Calculated properties

Within vdW-DF-C09, a Mg-on-Ag substitution (Mg_Ag) in Ba₅Ag in P4/mmm (1 in 4) (remark: doubtful: it includes the strain energy of another functional's geometry) is found to have a substitution energy of 0.42 eV. A C-on-Se substitution (C_Se) in chalcopyrite AgAlSe₂ (1 in 16) was studied in MACE-MPA-0 (machine-learned potential), where its substitution energy equals 3.68 eV.